First-principles data

Crystal  System  Theory  Result
bixbyite indium sesquioxide  Si substituting for In, +1 charge state, on the S6 indium site  DFT (r2SCAN)  smallest eigenvalue of the on-site force-constant matrix of Si 16.1 eV/Å²; on-site force constant of Si along the intermediate principal axis 19.1 eV/Å²; largest eigenvalue of the on-site force-constant matrix of Si 19.1 eV/Å²
zincblende aluminium phosphide  Si substituting for P, charge state -1  DFT-PBEsol  isotropic on-site force constant of Si 12.6 eV/Å²